Simulation summary

r²SCAN+rVV10 run on single silver adatom on the fluorine-terminated (111) surface of silicon (one fluorine atom per top-layer atom) (remark: may depend on the cell and k-mesh; an idealized termination) finished: closest F separation at the diffusion saddle point (lowest-barrier hop) = 2.49 Å, perpendicular height at the transition state for the most favourable hop, referenced to the clean surface's highest atom = 0.39 Å, absolute Hirshfeld spin moment of the adatom at the saddle point of the easiest hop = 0.00 Bohr magnetons